{"formula": "hydroxylated anatase TiO2(001) at a terminal OH coverage of 4.7 nm⁻²", "case": "Ti atom (in F2HOTi; bonded to 2 F and O, and to 2 O of the surface) of the adsorbed product of the step O-TiF3* + H2O → O-TiF2(OH)* + HF (earlier: TiF4 binds at O-H and loses F as HF), coverage 0.78 per nm²", "xc": "r2SCAN ΔSCF on r2SCAN+rVV10 geometries", "remark": "its lab check passed, but had no case like this; the real surface's full reconstruction is left out; the product may have lower forms; less sure, as electrons probably drifted into a level that the hole pulls down; less sure for a transition metal in a compound", "core-level Ti 2p3/2 binding-energy shift (relative to the substrate's own line) [eV]": 0.34, "final-state (screening) part of the Ti 2p3/2 shift (relative to the substrate's own line) [eV]": 0.81}
{"formula": "bare (001) surface of C54-TiSi2", "case": "surface Ti atom (bonded to 7 Si, and to C of the adsorbate; level with the adsorbate-free surface's top heavy atom) beside intact adsorbed BMe3, coverage 0.64 per nm²", "xc": "PBEsol ΔSCF on r2SCAN+rVV10 geometries", "remark": "its lab check passed, but had no case like this; the thin slab distorts; the surface is metastable, as it has a lower form; a bond of the surface opens", "core-level Ti 2p3/2 binding-energy shift (relative to the substrate's own line) [eV]": 0.56}